Computed values

(0001) D019 Ni<sub>3</sub>Sn surface, slab thickness = 4.2 Å | DFT (PBEsol) | work function Φ 4.75 eV
(100) Ag3 Ga2 Sr1 surface (C2/m), slab thickness = 14.8 Å | DFT (PBEsol) | work function Φ 3.39 eV
(11-20) Sr4 Te3 surface (R-3m), slab thickness = 11.5 Å | vdW-DF-cx | work function Φ 1.89 eV
Mo1 Nb8 V2, (100) thin film, thickness ≈ 8 Å, indices referred to the ordered cell | BLYP | work function Φ 3.66 eV